Within r2SCAN, an O atom (bonded to 2 In and 1 Zn; 2.43 Å from the defect) at interstitial H (charge -1; as a hydroxyl; nearest metals Zn at 2.3 Å, In at 2.5 Å, In at 2.6 Å, In at 3.0 Å and Ga at 3.5 Å) in InGaZnO4 (amorphous, low density, 5.53 g/cm³) (remark: such values missed their lab check; a learned potential made the glass; metals trap two of the electrons, and in HSE06 such forms are almost never as stable as charge +1; includes a lasting rearrangement of the glass; the sign means little, as η is near 1) is found to have an electric quadrupole coupling constant C_Q of the O-17 nucleus of -4.70 MHz and a quadrupolar asymmetry parameter η_Q of 0.90.
One impact of a neutral 5 eV H atom on amorphous SiO2 with free OH at a surface density of 1.4 groups/nm² (incident along the normal, aimed at a point 0.1 Å from the highest Si atom, on a line that passes 1.28 Å from O at the top and 1.96 Å from H 0.1 Å above the top, slab at 0 K, depths below the host's highest atom, negative above it) was studied in r²SCAN molecular dynamics (remark: one trajectory, not a mean; a learned potential made the glass), where its projectile depth at 0.3 fs equals -2.51 Å, its projectile depth at 2.3 fs equals -1.88 Å, its projectile depth at 4.4 fs equals -1.26 Å, its projectile depth at 6.6 fs equals -0.63 Å, its projectile depth at 9.4 fs equals -0.14 Å and its projectile depth at 10.3 fs equals -0.19 Å.
Within r²SCAN+rVV10, NEt3 adsorbed on hydroxylated monoclinic HfO2(-111), with 2.3 terminal OH and 2.3 bridging OH per nm² (molecular adsorbate, areal density 0.76 nm⁻²) (remark: not checked against measurements) is found to have an electronic adsorption energy ΔE_ads, exothermic negative of -1.16 eV.
An N atom (bonded to N, and to 3 Ru of the surface) of intact adsorbed N2O on bare (0001)-oriented ruthenium surface (surface coverage 0.99 nm⁻²) was studied in r²SCAN+rVV10 (remark: at best metastable, as a reacted form is lower), where its bond distance R(N–N) equals 1.36 Å, its length of the shortest bond from nitrogen to surface ruthenium equals 1.99 Å, its max. N-Ru bond length (adsorbate-substrate) equals 2.09 Å and its height relative to the topmost heavy atom of the surface before adsorption equals 1.3 Å.
Within DD-PBE0, amorphous indium gallium oxide (In:Ga = 3:1 in atomic ratio) with interstitial hydrogen (average of all samples) (remark: a learned potential made the glass; not checked against measurements) is found to have a conduction band minimum minus the (+1/-1) transition level from the lowest formation energy over sites in each charge state (only the hydride included for -1) of -0.87 eV.
Within HSE06 + Boltzmann transport with a constant mean free path, D019 Al3Y (structure optimized with r2SCAN) (remark: the same calculation in r2SCAN missed its lab check; so anisotropic that a polycrystal's value can lie far from the mean) is found to have a low-field ordinary Hall constant at 295 K for a field applied along the a direction (positive if hole-like) of 2.49 ×10⁻¹⁰ m³/C, an ordinary Hall coefficient R_0 in the low-field limit (T = 295 K, H ∥ c, negative for electrons) of -0.826 ×10⁻¹⁰ m³/C and a direction-averaged ordinary low-field Hall coefficient R_H at 295 K (negative for electrons) of 1.39 ×10⁻¹⁰ m³/C.
the loss of N2 from W(CO)(N2) to give W(CO) in the gas phase was studied in CCSD(T)//ωB97X-D3(BJ) (remark: not checked against measurements; a ground state's spin is unsure), where its bond dissociation energy at 0 K equals 0.73 eV.
Within RPBE on r²SCAN+rVV10 geometries, one Ta adatom on free-standing monolayer 1T-PtSe2 with one Pt vacancy (remark: not checked against measurements; may not be converged; the atom pulls one of the sheet's from its place; from below, a trap on the path costs more to leave) is found to have an E_a for penetration of the sheet from above, from the landing site of 3.53 eV and an E_a for penetration of the sheet from below, from the landing site of 1.08 eV.
H hopping between interstitial positions in c-Si (path: the lowest for long-range travel, charge +1) was studied in r2SCAN, where its E_m equals 0.48 eV.
Within optB88-vdW//r²SCAN+rVV10, the reaction AsH3 → AsH2* + H* on a-Al2O3 (7.2 OH/nm²) (1.11 nm² supercell) (remark: not checked against measurements; one patch of a glass that a learned potential made; the slab has a lower form) is found to have a reaction energy from the separated reactants to the adsorbed products of 1.16 eV.
Within RPBE, W(110)-supported Re6 cluster (adsorption only, no surface reaction) (remark: the same calculation in r2SCAN+rVV10 missed its lab check) is found to have an energy of the heaped or upright form less the flat-lying form of 1.04 eV.
Within optB88-vdW//rev-vdW-DF2, NH3 on C6H6/Mo(110) at a precoverage of 1.1 C6H6/nm² (surface cell area 1.75 nm²) (remark: the same calculation in rev-vdW-DF2 missed its lab check on clean surfaces) is found to have an adsorbate binding energy (negative = attractive) of -1.03 eV.
Substitutional Co on the Y site (Co_Y) in YAl3N4 (Cm) (atomically ordered alloy) was studied in r2SCAN (remark: this charge state isn't settled), where its minimum Co–N interatomic distance in charge state +1 equals 1.82 Å and its displacement of Co from the lattice site in charge state +1 equals 0.03 Å.
Nb at the coincidence interface of Mo(110) with β-Si3N4(0001) (substituting on the most open Mo site, one solute atom per 1.05 nm², matched at 15:2 surface cells, rotated by 19.5°, Si3N4 strained by 3.6% and 1.5%) was studied in r2SCAN (remark: not checked against measurements; an idealized interface, with no sites tried inside the Si3N4), where its E_seg vs. substitutional solute in bulk Mo (E_seg < 0: segregation favored) equals -0.46 eV.
Within r²SCAN+rVV10, (001)-oriented polar orthorhombic Hf0.5Zr0.5O2 (space group Pca2_1) between short-circuited (110)-oriented nickel electrodes (ferroelectric: ordered alloy, 8 cation layers, single domain, electrodes: FCC Ni strained to the ferroelectric, interfaces: abrupt, polarization reference: cubic fluorite) (remark: not checked against measurements) is found to have a minimum principal strain of the electrode matched to the film (tensile positive) of 0.8 % and an electrode ε_1 (higher principal value, matched to film, tensile +) of 2.6 %.
Within r²SCAN on PBEsol geometries, randomly placed interstitial C atoms in Ir (Fm-3m) (12.0 per 100 lattice sites) is found to have an approx. Ir share of PDOS(E_F) of 100 % and an approx. C share of PDOS(E_F) of 0.0 %.
Within LAK ΔSCF on r²SCAN geometries, an O atom (neighbours Zn at 1.93 Å (which has 4 O), In at 2.10 Å (5 O), In at 2.11 Å (4 O); 2.45 Å from the defect) at interstitial H (charge -1; as H on metal; nearest metals Zn at 1.7 Å, In at 2.0 Å, Zn at 2.7 Å, In at 2.8 Å and In at 3.2 Å) in indium zinc oxide (amorphous, 2 In per 1 Zn) (remark: not checked against measurements; a learned potential made the glass; usually not the lowest form at this charge; without the cell's charged background, about 0.2 eV higher per unit of positive charge) is found to have an oxygen 1s core-level binding energy minus its mean value in the film without defects of -0.38 eV.
Within rev-vdW-DF2, an adlayer of CO on N/Ti-terminated TiN(100) (1.07 nm² cell) (remark: not checked against measurements) is found to have a ΔE_ads per adsorbate (mean, 0.9 nm^-2, negative = exothermic) of -0.85 eV, a ΔE_ads per adsorbate (mean, 3.7 nm^-2, negative = exothermic) of -0.85 eV, a ΔE_ads per adsorbate (mean, 5.6 nm^-2, negative = exothermic) of -0.85 eV, a ΔE_ads per adsorbate (mean, 7.5 nm^-2, negative = exothermic) of -0.84 eV, a ΔE_ads per adsorbate (mean, 9.3 nm^-2, negative = exothermic) of -0.82 eV and a ΔE_ads per adsorbate (mean, 11.2 nm^-2, negative = exothermic) of -0.79 eV.
Within transition-state theory on optB88-vdW//r²SCAN+rVV10, the reaction N-H* + PH2(tBu) → N-PH(tBu)* + H2 (PH2(tBu) = (tert-butyl)phosphine) on a-Si3N4 with 4.3 NH2/nm² and 4.3 NH/nm² (1.16 nm² supercell, gas pressure 10 Pa) (remark: r2SCAN+rVV10 missed its lab check on sticking probabilities; its edge-sharing tetrahedra may be unusually reactive; one patch of a glass that a learned potential made; the slab has a lower form; with estimated vibrations) is found to have an activation energy of the reaction from the adsorbed state, from the local Arrhenius slope at 250 °C of 2.14 eV, a log10 k_fwd (k_fwd in s⁻¹, adsorbed reactant) at 250 °C of -9.8, a base-10 logarithm of the reverse rate coefficient in s⁻¹ at 250 °C of -5.7 and a log10 of the fraction of impinging molecules that react at 250 °C of -21.0.
An O atom (bonded to 2 Si at 1.62 to 1.65 Å with an angle of 134°; 3.0 Å from the defect's centre; 1.4 Å into the amorphous SiO2 from the interface) at a Si dangling bond (backed by two Si and one Ge, a centre of the Pb family) with B in place of the Si (charge 0; 1.2 Å into the Si0.5Ge0.5 from the interface) in a stack of SiO2 on strained Si0.5Ge0.5(001) lattice-matched in plane to Si was studied in PBEsol ΔSCF on HSE06 geometries (remark: atoms' shifts narrowly missed their lab check; one small model of the interface; the alloy is an ordered stand-in), where its O 1s core-level shift with respect to the mean binding energy in the interior of a-SiO2 without the defect equals -0.93 eV, its O 1s ΔBE (initial-state part, ref. mean BE inside a-SiO2 without the defect) equals -0.07 eV and its final-state contribution to the O 1s core-level shift relative to the mean line inside defect-free amorphous SiO2 equals -0.86 eV.